Calculated properties

* rhombohedral Zn₅S₃Se₂ [R3m], gallium atom occupying a zinc lattice site (site 4 of 5), 6.67% Ga: r2SCAN computed largest gap near EF 1.560 eV, computed occupied-unoccupied gap 0.000 eV